Calculated properties

Q: What does HISS give for the N_O defect in amorphous InGaZnO$_4$ with a low mass density of 5.24 g cm⁻³ (where the host O had one 1.82 Å bond to Ga and two bonds to In of 2.15 and 2.19 Å) (remark: a learned potential made the glass; not checked against measurements, and a related check on crystals missed; a single hole may be bound too weakly; one site in one model)?
A: The charge-state transition level (+/0) under the CBM is 2.03 eV, the charge-state transition level (0/-) under the CBM is 0.57 eV, the charge-state transition level (+/0) referenced to the VBM is 1.41 eV and the charge-state transition level (0/-) referenced to the VBM is 2.87 eV.